Calculated properties

We ran PET-OMAD-S (machine-learned potential) on a sheet of ordered In2Te0.5S2.5 (remark: doubtful: the cell and its end members may not have kept one structure) and found that its energy of mixing from In2S3 and In2Te3 as such sheets is 42.17 meV/atom.